When N-site S in wurtzite AlN is calculated with DD-RSH-CAM (remark: a less sure level; may be too shallow; this method missed its lab check), the ε(0/+1) − E<sub>v</sub> is 5.95 eV and the E<sub>c</sub> − ε(0/+1) is 0.45 eV.
We ran CCSD(T)//ωB97X-D3(BJ) on the gas-phase ligand exchange RhF6 + BH3 → RhHF5 + BH2F (remark: not checked against measurements; a large T1 diagnostic; a species has a lower, rearranged form) and found that its enthalpy of reaction at 298 K is -192.9 kJ/mol.
We ran RPBE-D3//r2SCAN+rVV10 on SiMe3(NHSiMe3) adsorbed on bare InP(110) (coverage 0.68 per nm², intact) (remark: the same calculation in r2SCAN+rVV10 missed its lab check) and found that its binding energy to the surface (negative if bound) is -0.75 eV.
We ran LAK on r2SCAN geometries on an O atom (bonded to 2 In and 1 Ga; 2.28 Å from the defect) at an O vacancy (charge +2; the missing O was bonded to 2 In, 1 Ga and 1 Zn; nearest metals Ga at 2.3 Å, In at 2.3 Å, In at 2.5 Å, Zn at 2.7 Å and In at 3.6 Å) in amorphous In-Ga-Zn oxide (In:Ga:Zn = 4:1:1) (remark: such values missed their lab check; a learned potential made the glass; includes a lasting rearrangement of the glass) and found that its ¹⁷O quadrupolar coupling constant C_Q is 6.05 MHz.
We ran RPBE on r2SCAN geometries on Co on Au's site at the intrinsic stacking fault on (111) in Au (Fm-3m) (remark: not checked against measurements) and found that its ΔE<sub>seg</sub> (site adjacent to the fault plane, nearest position, negative = segregation favored) is 0.058 eV and its E<sub>seg</sub> at the most stable site near the fault, negative for binding is 0.003 eV.
We ran r2SCAN+rVV10 on the etch step *Sr + *OH + HBr(g) → *Sr-Br + H2O(g) (HBr turning OH into H2O, with its Br going to Sr; once the site has reacted with 1 HBr) on bare (001) face of tetragonal-phase SrTiO<sub>3</sub>, terminated by a SrO plane (1.21 nm² cell) (remark: not checked against measurements; a barrierless path may exist; a higher saddle may lie on the way; no saddle was found) and found that its activation barrier relative to the initial state is 1.13 eV.
When perovskite SrTiO3 with 1 La for Sr and 1 N for O in 8 formula units (lowest arrangement found, stress-free, space group P1, pseudocubic axes a ≤ b ≤ c) is calculated with r2SCAN+rVV10 (remark: not checked against measurements; functionals disagree on whether it's polar; the cell is polar, so this may be a frozen ferroelectric's response; omits the quantum motion that keeps real SrTiO3 non-polar; includes local shifts around the defects), the ionic contribution to the polarization based on formal charges is 7.1 μC/cm2.
When polar orthorhombic (Pca21) HfO2 with Y on 6.25% of the cation sites and compensating vacancies on 1.56% of the O sites ((111) film at +1% biaxial strain, one quasi-random Hf30Y2O63 cell) is calculated with r2SCAN+rVV10, the V per cation is 33.88 Å³, the average anion off-centering along the polar direction, relative to the fluorite sites is 0.263 Å and the (σ<sub>xx</sub> + σ<sub>yy</sub>)/2 with z along the plane normal, tensile positive is 3.8 GPa.
We ran r2SCAN+rVV10 on a surface Mo atom (bonded to 2 O and 10 Mo, and to O and C of the adsorbate; 1.0 Å below the adsorbate-free surface's top heavy atom) beside intact adsorbed Mo(CO)6 on Mo(110)-(2×1) with 0.5 ML of O in threefold hollow sites (coverage 0.89 per nm²) (remark: at best metastable, as a reacted form is lower) and found that its d<sub>min</sub>(Mo–O) is 2.05 Å, its longest Mo–O bond length is 2.08 Å, its Mo-Mo bond length (min) is 2.62 Å, its largest bonded Mo–Mo distance is 3.23 Å, its distance from surface Mo to the bonded O atom of the adsorbate is 2.21 Å and its distance from surface Mo to the bonded C atom of the adsorbate is 2.44 Å.
We ran r2SCAN+rVV10 on Ti(OMe)4 adsorbed on amorphous HfO2 with 6.7 OH per nm² (coverage 0.84 per nm², intact) (remark: not checked against measurements; one small patch, and a learned potential made the glass; counts from the monomer, though the vapour can be largely dimers; a bond of the surface opens) and found that its binding energy to the surface (negative if bound) is -2.57 eV.
When Al on Sn's site in rutile SnO2 (P42/mnm) (charge 0, spin 1/2, about C2v symmetry, nucleus: Sn with 6 O at 2.06 to 2.11 Å, 4.8 Å from the atom with the most spin) is calculated with PBEsol on HSE06 geometries, the site spin magnetisation (Voronoi-cell integration) is -0.001 electrons.
When an O atom (bonded to 3 Al at 1.76 to 1.84 Å; 2.2 Å from the defect's centre; 3.6 Å into the amorphous Al2O3 from the interface) at an O vacancy (charge 0; 5.1 Å into the amorphous Al2O3 from the interface) in a stack of amorphous Al<sub>2</sub>O<sub>3</sub> on an amorphous InGaZn<sub>4</sub>O<sub>7</sub> substrate is calculated with PBEsol ΔSCF on HSE06 geometries (remark: atoms' shifts narrowly missed their lab check; one small model of the interface; includes this model's interface dipole), the O 1s chemical shift from the average binding energy in the bulk-like region of the amorphous InGaZn<sub>4</sub>O<sub>7</sub> in the absence of the defect is 0.72 eV, the initial-state term of the O 1s XPS chemical shift, measured from the mean peak position within the amorphous InGaZn<sub>4</sub>O<sub>7</sub> layer of the model without the defect is -0.32 eV and the screening contribution to the O 1s binding-energy shift with respect to the average inside the a-InGaZn<sub>4</sub>O<sub>7</sub> without the defect is 1.04 eV.
We ran r2SCAN on a substitutional Co atom in c-Si (remark: may be far off, from a poor partition) and found that its QTAIM charge of the Co atom with the defect in the +1 charge state is -0.54 e and its QTAIM charge of the Co atom with the defect in the 0 charge state is -0.50 e.
When the dissociative (e,2e) reaction of gas-phase BeI<sub>2</sub> leading to neutral BeI and the I⁺ ion is calculated with B2GP-PLYP-D3(BJ)//ωB97X-D3(BJ) (remark: not checked against measurements), the thermodynamic threshold (T = 0 K) is 14.18 eV.
We ran optB88-vdW//rev-vdW-DF2 on hexagonal TiP (P6<sub>3</sub>/mmc) (remark: not checked against measurements) and found that its free energy of formation from the elements (solid Ti + black phosphorus) at 200 °C, harmonic approximation is -1.211 eV atom⁻¹, its free energy of formation from the elements (solid Ti + black phosphorus) at 300 °C, harmonic approximation is -1.205 eV atom⁻¹ and its free energy of formation from the elements (solid Ti + black phosphorus) at 400 °C, harmonic approximation is -1.199 eV atom⁻¹.
We ran r2SCAN-D4//ωB97X-D3(BJ) on the gas-phase dissociative electron attachment e⁻ + SiH3(iPr-amd) → SiH2(iPr-amd) + H⁻ (iPr-amd: N,N'-diisopropylacetamidinato) (remark: not checked against measurements) and found that its thermodynamic threshold (T = 0 K) is 2.88 eV.
We ran r2SCAN on HSE06 geometries on a vacancy of N in Si2N2O (Cmc21) (charge 0, spin 1/2, about C1 symmetry, nucleus: N with 3 Si at 1.71 to 1.72 Å, 4.67 Å from the atom with the most spin) (remark: a lower, rearranged state exists; the state is in doubt; in a test radical the isotropic part was over 25% off the all-electron value) and found that its a<sub>iso</sub>(¹⁴N) is 14.8 MHz and its ¹⁴N dipolar HFCC A<sub>dip</sub> (A∥ = A<sub>iso</sub> + 2A_dip) is 2.90 MHz.
When H at an interstitial site in amorphous In-Ga-Zn oxide (In:Ga:Zn = 3:1:2 at. ratio) (Fermi level at the conduction band minimum, against ½H2) is calculated with HSE06 (remark: a learned potential made the glass; not checked against measurements; some of its traps are shallow in r2SCAN, and may ionise in a larger cell), the std. dev. of formation energy over sites, q = -1 is 0.49 eV.
We ran PBEsol ΔSCF on r2SCAN+rVV10 geometries on a C atom (bonded to 3 H and In; C-In 2.16 Å) of intact adsorbed InMe3 on am-SiO<sub>2</sub> with a surface OH concentration of 4.1 per nm² (coverage 0.69 per nm²) (remark: its lab check passed, but had no case like this; one small patch, and a learned potential made the glass; the surface is metastable, as it has a lower form) and found that its C 1s binding energy (referenced to the vacuum level of the adsorbate-free surface, calibrated to one measured line) is 288.74 eV.
We ran HSE06-D3(BJ)//r2SCAN+rVV10 on the etch reaction MgCl2(s) + 2 PMe3(g) → MgCl2(PMe3)2(g) of bulk MgCl2 (R-3m) (remark: only r2SCAN+rVV10 has a lab check's verdict) and found that its ΔE<sub>rxn</sub> per atom removed (overall reaction) is 0.53 eV.
When P at a subsurface interstitial site of Al-terminated Al<sub>3</sub>Ta(110) (1.4 P atoms/nm², most stable site 2.15 to 5 Å deep) is calculated with rev-vdW-DF2 (remark: this method missed its lab check on pure metals; metastable, as a structure with a displaced host atom lies over 1 eV lower), the E<sub>abs</sub>(P) vs. PH<sub>3</sub>(g) − 3/2 H<sub>2</sub>(g) (exothermic if < 0) is 3.38 eV and the relative energy (on-surface phosphorus taken as zero) is 4.28 eV.
When a threefold-coordinated Ge with two Si and one Ge neighbours and an unpaired dangling bond, near SiO<sub>2</sub> on relaxed Si<sub>0.75</sub>Ge<sub>0.25</sub>(001) (1.4 Å into the Si0.75Ge0.25 from interface 1, total charge 0, reaction: Ge• + H2 → Ge-H + H) is calculated with r2SCAN + transition-state theory with a kT/h prefactor (remark: one path at one site in one model; the released atom ends up bonded, not free; the same calculation in HSE06 missed its lab check), the zero-point-corrected log10 of the reverse reaction rate in s⁻¹ at 125 °C is 4.0 and the zero-point-corrected log10 of the reverse reaction rate in s⁻¹ at 400 °C is 7.9.
When the reaction Ru(cymene)(chd) → Ru(cymene)* + chd* (Ru(cymene)(chd) = (1,3-cyclohexadiene)(p-cymene)ruthenium) on clean ruthenium (0001) surface (1.01 nm² cell, gas at 10 Pa) is calculated with transition-state theory on optB88-vdW//r2SCAN+rVV10 (remark: r2SCAN+rVV10 missed its lab check on sticking probabilities; a higher saddle may lie on the way; crowded by its periodic images; the adsorbed molecule has a nearly broken bond), the activation energy of the reaction from the adsorbed state, from the local Arrhenius slope at 250 °C is 0.59 eV and the log10(k/s⁻¹) from the adsorbed state at 250 °C is 7.0.
When HfNi3 (P63/mmc) (r2SCAN structure) is calculated with LAK, the mean Fermi velocity v<sub>F</sub> is 4.15 ×10⁵ m/s.
When polar o-ZrO<sub>2</sub> co-doped on the cation sublattice with In (3.12%) and Ta (3.12%) (stress-free, one quasi-random Zr30InTaO64 cell) is calculated with r2SCAN+rVV10, the effective coordination number of In is 6.6, the average bond distance of In to its bonded neighbors is 2.201 Å, the effective coordination number of Zr is 6.7, the average bond distance of Zr to its bonded neighbors is 2.146 Å, the effective coordination number of Ta is 6.6 and the average bond distance of Ta to its bonded neighbors is 2.045 Å.
We ran BEEF-vdW on rev-vdW-DF2 geometries on an ordered monolayer of the alcohol C4H10O (R-OH → RO* + H*, R = butyl, H* on a surface anion) on bare (101) surface of anatase TiO<sub>2</sub> (remark: not checked against measurements; a small difference, which magnifies errors; at one density or more, protons moved, so the layer isn't quite the equation's product) and found that its incremental reaction energy per added molecule (2.58 → 3.45 nm⁻², negative if exothermic) is -1.0 eV and its incremental reaction energy per added molecule (3.45 → 5.17 nm⁻², negative if exothermic) is -0.6 eV.
We ran transition-state theory on ωB97M-V//r2SCAN+rVV10 on the reaction O-[C3H9Si]* + GaCl3 → O-GaCl2* + [C3H9Si]Cl at a full inhibitor layer of (dimethylamino)trimethylsilane (bound by SiMe3(NMe2) + H* → SiC3H9* + C2H7N; 2.7 per nm²), less one molecule per cell, on amorphous Al<sub>2</sub>O<sub>3</sub> film surface with an areal OH density of 7.2/nm² (1.11 nm² cell, gas at 10 Pa) (remark: not checked against measurements; one patch of a glass that a learned potential made; the slab has a lower form; with estimated vibrations) and found that its log10(r<sub>net</sub> / s⁻¹) per site at 150 °C, competing reactions neglected is -11.0, its log10(r<sub>net</sub> / s⁻¹) per site at 250 °C, competing reactions neglected is -6.4 and its log10(r<sub>net</sub> / s⁻¹) per site at 350 °C, competing reactions neglected is -3.3.
When the dissociative (e,2e) reaction of gas-phase GaHBr leading to neutral GaH and the Br⁺ ion is calculated with CCSD(T)//ωB97X-D3(BJ) (remark: not checked against measurements), the thermodynamic threshold (T = 0 K) is 13.94 eV.
We ran r2SCAN on Si on Hf's site next to a vacancy of O in HfZrO4 (Pc) (polar orthorhombic phase, Hf and Zr in alternate (001) planes, charge -2, on the O site with 2 Hf at 2.04 to 2.13 Å and 1 Zr at 2.17 Å) and found that its net Bader charge of one oxygen atom located 3.1 Å from the centre of the defect is -1.30 e, its net Bader charge of one zirconium atom located 3.2 Å from the centre of the defect is 2.42 e, its 3-atom average of the O net atomic charge (Bader) at 3.2 Å from the defect center is -1.34 e, its O QTAIM charge (single atom, 3.3 Å from the defect centre, lower-valued of 2 site types there) is -1.37 e, its q<sub>Bader</sub>(O) for one atom 3.3 Å from the defect center (higher of 2 distinct values at this distance) is -1.28 e and its net Bader charge of one oxygen atom located 3.6 Å from the centre of the defect is -1.34 e.
When the gas-phase dissociative ionization e⁻ + GaCl2(dmp) → GaCl2 + dmp⁺ (rearranged) + 2 e⁻ (dmp: 3-dimethylaminopropyl) is calculated with ωB97M-V//ωB97X-D3(BJ) (remark: not checked against measurements), the thermodynamic threshold (T = 0 K) is 9.11 eV.
We ran HSE06 on r2SCAN+rVV10 geometries on polar orthorhombic (space group No. 29, Pca2_1) ZrO<sub>2</sub> containing Nb on 12.5% of cation sites and compensating cation-site vacancies on 3.12% of cation sites (stress-free, one quasi-random Zr27Nb4O64 cell, uniform polarization reversal with oxygen crossing the cation planes, through Pbcm) (remark: not checked against measurements) and found that its polarization switching barrier is 162.9 meV per formula unit.
We ran non-spin-polarized r2SCAN+rVV10//rev-vdW-DF2 in VASP on the reaction CCCC* → CCC* + C* on NiSi(111) (remark: the same calculation in rev-vdW-DF2 missed its lab check; these minima needn't be the lowest) and found that its forward reaction barrier relative to the local minimum directly before the TS is 0.786 eV and its reverse E<sub>a</sub> from the product-side minimum next to the TS is -0.015 eV.